DFT results

crystal & symmetry & system & functional & remark & energy relative to the Immm order [meV/atom] \\
\hline
ordered Si$_{0.25}$Ge$_{0.75}$O$_{2}$ & Pmmm & - & rigid-ion Morse (force field) & - & 1.025 \\
ordered Ge$_{0.25}$Si$_{0.75}$O$_{2}$ & Cmmm & - & SevenNet-l3i5 (machine-learned potential) & - & -2.229 \\
ordered Sn$_{0.75}$Ge$_{0.25}$O$_{2}$ & Pmm2 & - & DFT-PBEsol & - & 7.354 \\
ordered Hf$_{0.75}$Ti$_{0.25}$O$_{2}$ & Pmm2 & - & rev-vdW-DF2+U & doubtful: it includes the strain energy of another functional's geometry & 1.850 \\
Hf$_{3}$SiO$_{8}$ & Cmmm & Pmmm order & DFT-r2SCAN & - & -5.701 \\
Sn3SiO8 & Cmmm & - & MACE-MPA-0 (machine-learned potential) & - & -15.39 \\